Simulation summary

Calculations on Ti(NH3)Cl3 adsorbed on N/Ti-terminated TiN(100) with rev-vdW-DF2 yield a shortest Ti–N bond length between adsorbate and surface of 1.94 Å, a minimum Ti-Ti bond length between adsorbate and surface of 2.98 Å, a shortest Cl–Ti bond length between adsorbate and surface of 2.52 Å, a longest Ti-Cl bond length in the adsorbate of 2.38 Å, a length of the Ti–N bond in the adsorbed state of 2.33 Å and a longest N-H bond length in the adsorbate of 1.04 Å.